FeP2O7 (Cc) by r²SCAN+U shifted to the HSE06 gap -> zero-frequency electronic refractive index 1.85, high-frequency dielectric constant 3.41, n at 589 nm 2.23, zero-frequency electronic birefringence Δn(0) 0.373, 589 nm birefringence 0.913, threshold energy for direct absorption of 1 per micrometer 2.20 eV
C4H7O2N (P21) by r²SCAN+rVV10 shifted to the HSE06 gap -> zero-frequency electronic refractive index 1.59, high-frequency dielectric constant 2.53, n at 589 nm 1.60, zero-frequency electronic birefringence Δn(0) 0.103, 589 nm birefringence 0.109, Abbe value 64
trigonal F6MgSnZn (P312) by r²SCAN shifted to the HSE06 gap -> zero-frequency electronic refractive index 1.63, high-frequency dielectric constant 2.64, n at 589 nm 1.65, zero-frequency electronic birefringence Δn(0) 0.002, 589 nm birefringence 0.002, Abbe value 31
Li4AgBr5 (P3m1) by r²SCAN+rVV10 shifted to the HSE06 gap -> zero-frequency electronic refractive index 1.73, high-frequency dielectric constant 2.98, n at 589 nm 1.76, zero-frequency electronic birefringence Δn(0) 0.018, 589 nm birefringence 0.020, Abbe value 33
monoclinic CaCuGe2O6 (P21/c) by r²SCAN shifted to the HSE06 gap -> zero-frequency electronic refractive index 1.80, high-frequency dielectric constant 3.24, n at 589 nm 1.83, zero-frequency electronic birefringence Δn(0) 0.047, 589 nm birefringence 0.052, Abbe value 44
orthorhombic MgO8Pb2Pu (Cmmm) by r²SCAN shifted to the HSE06 gap -> zero-frequency electronic refractive index 2.19, high-frequency dielectric constant 4.80, n at 589 nm 2.28, zero-frequency electronic birefringence Δn(0) 0.205, 589 nm birefringence 0.234, Abbe value 16
monoclinic BiBr6Ho (C2) by r²SCAN+rVV10 shifted to the HSE06 gap -> zero-frequency electronic refractive index 2.08, high-frequency dielectric constant 4.31, n at 589 nm 2.16, zero-frequency electronic birefringence Δn(0) 0.054, 589 nm birefringence 0.064, Abbe value 16
rhombohedral MoO12Tl6 (R-3) by r²SCAN shifted to the HSE06 gap -> zero-frequency electronic refractive index 2.56, high-frequency dielectric constant 6.55, n at 589 nm 2.88, zero-frequency electronic birefringence Δn(0) 0.113, 589 nm birefringence 0.089, threshold energy for direct absorption of 1 per micrometer 1.92 eV